Computed values

Calculations on a surface Co atom (bonded to 9 Co, and to 2 Si of the adsorbate; 0.1 Å above the adsorbate-free surface's top heavy atom) beside reacted Si2H6 (split into H4Si2 (on Co) and 2 × H (on Co)) on adsorbate-free Co(0001) (coverage 1.19 per nm²) with r2SCAN ΔSCF on r2SCAN+rVV10 geometries (remark: its lab check passed, but had no case like this; its calibration, in a metal, may not carry over; other products may be lower; about the mean of a spin-split line) yield a binding energy of the Co 2p3/2 photoemission line (zero at the Fermi level, calibrated using one measured line) of 778.48 eV.
With r2SCAN ΔSCF on r2SCAN+rVV10 geometries, we obtain for a surface Co atom (bonded to 7 Si, and to Si of the adsorbate; 0.5 Å below the adsorbate-free surface's top heavy atom) beside reacted SiH2Cl2 (split into ClH2Si (on Co and Si) and Cl (on Co and Si)) on adsorbate-free CoSi₂(111) cut to expose an intact Si-Co-Si sandwich layer (coverage 0.91 per nm²) (remark: its lab check passed, but had no case like this; its calibration, in a metal, may not carry over; other products may be lower) a binding energy of the Co 2p3/2 photoemission line (zero at the Fermi level, calibrated using one measured line) of 778.89 eV.